First-principles data

crystal & system & functional & remark & Bader charge of Kr [e] & largest displacement of an atom of the glass [Å] & strain energy of the glass [eV] \\
\hline
SiO2 with an amorphous structure & one Kr atom, at the saddle point of the hop through one cell's limiting aperture, a ring window of 9 Si and 9 O atoms, centered 2.18 Å from the closest atom of the undeformed glass, nearest contact Kr–O 2.70 Å & r2SCAN+rVV10 & a learned potential made the glass & 0.02 & 0.58 & 0.87 \\